substitutional In on an Si site near the amorphous SiO₂/amorphous InGaZnO₄ interface, at a depth of 5.8 Å in amorphous SiO₂ from interface 2, 4-fold coordinated by O; hybrid DFT (HSE06) (remark: one site in one model; a metastable level; this method missed its lab check); defect level (0/-1) above EV of a-InGaZnO₄ 0.94 eV; Ec − E(0/-1), amorphous InGaZnO₄ 1.68 eV; defect level (0/-1) above EV of a-SiO₂ 1.72 eV; Ec − E(0/-1), amorphous SiO₂ 5.75 eV